Crystal & System & Functional & Remark & Soft-mode frequency ω_s in the a direction [1/cm] & Soft-mode frequency along the b axis [1/cm] & Frequency of the soft mode polarized along c [1/cm] & Δε_soft/ε_ion along a & Soft-mode fraction of the ionic dielectric constant along b & Ratio of the soft-mode dielectric strength to the ionic permittivity along c \\
\hline
SrHfO3 (perovskite, 8 f.u.) with 1 Mg-for-Hf and 1 W-for-Hf substitutions & most favorable arrangement found, cell and ions relaxed, space group P-1, referred to pseudo-cubic axes a ≤ b ≤ c & r2SCAN+rVV10 & this method missed its lab check & 82 & 77 & 136 & 0.12 & 0.12 & 0.17 \\
perovskite-type BaTiO3 in which niobium replaces 1 of the titanium atoms and nitrogen replaces 1 of the oxygen atoms in 8 formula units & minimum-energy configuration among those sampled, fully optimized, Cm symmetry, a ≤ b ≤ c in pseudocubic notation & LDA & the same calculation in r2SCAN+rVV10 missed its lab check; the cell is polar, so this may be a frozen ferroelectric's response & 141 & 141 & 275 & 0.24 & 0.24 & 0.39 \\
perovskite BaZrO3:C (1 C_Zr per 8 f.u.) & stress-free, space group Cm, pseudocubic axes a ≤ b ≤ c & LDA & the same calculation in r2SCAN+rVV10 missed its lab check; the cell is polar, so this may be a frozen ferroelectric's response & 119 & 207 & 207 & 0.18 & 0.10 & 0.10 \\
anatase-phase TiO2 in which 4 Zn and 8 Ta replace Ti atoms in a cell of 12 formula units & lowest-energy config. found, stress = 0, SG P-1, ideal anatase axes, a ≤ b & r2SCAN+rVV10 & this method missed its lab check & 239 & 181 & 158 & 0.12 & 0.11 & 0.16 \\